DFT (LDA) predicts that NaZr2VF11 (C2/m) has a maximum site-projected spin moment of 2.614 Bohr magnetons.
DFT-PBEsol gives Ag2Cr2SnS6(0 1 0) (C2/m) (10.7 Å thin film) a maximum site-projected spin moment of 2.808 Bohr magnetons.
SCAN+rVV10 predicts that CrNiF6 (R-3) has a maximum site-projected spin moment of 1.976 Bohr magnetons.
DFT-HSE06 gives LiCrSe2(11-20) (R-3m) (14.6 Å thin film) a maximum site-projected spin moment of 3.205 Bohr magnetons.
r²SCAN+rVV10 gives Ru4Ir5Co3 (P3m1) a maximum site-projected spin moment of 1.962 Bohr magnetons.
DFT-r2SCAN gives barium ferroniobate (Ba2FeNbO6) (Fm-3m) (remark: not the ground state) a maximum site-projected spin moment of 4.081 Bohr magnetons.
DFT-HSE06 predicts that a (001)-oriented film of HfTi2VO8 (thickness: approx. 10 Å, indexing: ordered cell) has a maximum site-projected spin moment of 0.842 Bohr magnetons.
r²SCAN+rVV10 gives VSi2O6 (C2/c) a maximum site-projected spin moment of 0.840 Bohr magnetons.
DFT-PBEsol predicts that the (11-20) surface of NaCeSe2 (R-3m) (12.7 Å film) has a maximum site-projected spin moment of 1.002 Bohr magnetons.
DFT-r2SCAN gives Ra2LaOsO6 (Fm-3m) (remark: not the ground state) a maximum site-projected spin moment of 1.622 Bohr magnetons.
DFT-PBEsol predicts that the (110) surface of MnFe4Al3 (P4/mmm) (9.9 Å film) has a maximum site-projected spin moment of 2.077 Bohr magnetons.
DFT-HSE06 predicts that cubic perovskite SrFeO3 (Pm-3m) has a maximum site-projected spin moment of 3.581 Bohr magnetons. In experiments on it, the ordered moment is 2.7 μB (cubic perovskite, for Fe, spiral order, near-stoichiometric oxygen).